{"formula": "Cr₄₇SiC₄₈", "sg": "#189", "xc": "PBEsol", "magnetic moment per atom [Bohr magnetons per atom]": 0.0}
{"formula": "Zn₇HgAg₁₆Si₈Se₃₂", "sg": "#82", "xc": "r2SCANh", "magnetic moment per atom [Bohr magnetons per atom]": 0.0}
{"formula": "PdHf₅Sb₃", "sg": "#193", "xc": "r2SCAN", "shear modulus [GPa]": 59, "Young's modulus (Y) [GPa]": 155}
{"formula": "W₁₅Sc₁₆PdN₄₈", "sg": "#1", "xc": "r2SCAN", "magnetic moment per atom [Bohr magnetons per atom]": 0.0}